Computed values

We ran rev-vdW-DF2 on ZrPt$_{2}$Se$_{6}$ (space group P$\bar{3}$m1, No. 164) and found that its volume per atom is 23 Å³ per atom.

When CuSe3 (space group P4/mmm) is calculated with LDA, the calculated bandgap is 0.0 eV.

When LuTaO$_{4}$ (space group Cmmm, No. 65) is calculated with r2SCAN, the ΔE$_{f}$ is -3.4 eV/atom.

We ran MACE-MPA-0 (machine-learned potential) on HfSi$_{6}$C$_{7}$ (space group R3m, No. 160) (remark: without LO-TO splitting) and found that its top zone-centre optical mode is 852 1/cm.